Simulation summary

[r²SCAN+rVV10] P₂H₄I₃ (C2/c, no. 15): interband imaginary permittivity ε″ at 3 eV = 1.0, interband imaginary permittivity ε″ at 5 eV = 3.1
[DFT (r2SCAN)] Hf3IrPd2Al3 (P-62m): interband imaginary permittivity ε″ at 0.5 eV = 36, interband imaginary permittivity ε″ at 0.75 eV = 43, interband imaginary permittivity ε″ at 1 eV = 27, interband imaginary permittivity ε″ at 1.25 eV = 19, interband imaginary permittivity ε″ at 1.5 eV = 21, interband imaginary permittivity ε″ at 2 eV = 26
[DFT (r2SCAN)] La₂RuPdN (P4/mmm, no. 123): interband imaginary permittivity ε″ at 0.5 eV = 18, interband imaginary permittivity ε″ at 0.75 eV = 27, interband imaginary permittivity ε″ at 1 eV = 26, interband imaginary permittivity ε″ at 1.25 eV = 25, interband imaginary permittivity ε″ at 1.5 eV = 24, interband imaginary permittivity ε″ at 2 eV = 16
[DFT (r2SCAN)] Hf₂InC MAX phase: interband imaginary permittivity ε″ at 3 eV = 12, interband imaginary permittivity ε″ at 5 eV = 9.1